DFT results

## trigonal InSnCrF$_6$ (space group P3, No. 143), sheet, 1 layer
vdW-DF results
remark: doubtful
conduction band minimum below the vacuum level: 5.49 eV